Calculated properties

gaseous [(InCl3)2]⁺, doublet, cation of: indium trichloride dimer / ωB97X-D3(BJ) / Hirshfeld atomic charge of each In 0.63 e / lowest Hirshfeld (stockholder) charge at any one chlorine centre -0.12 e / max. Hirshfeld charge on one Cl atom 0.04 e / per-atom In Hirshfeld spin population 0.01 / minimum Cl atomic spin population (Hirshfeld) 0.00 / maximum Hirshfeld spin population ρs(Cl) 0.49